Computed values

r2SCAN gives (10-13) twin-boundary diffusion of interstitial Cu in WC-type TaN (remark: not checked against measurements) an E_seg relative to the same defect in bulk TaN (negative = bound) of -5.60 eV.